First-principles data

* MoRh2Zn [P4/mmm], (110) surface, 3.9 Å film: TM work function Φ 4.7 eV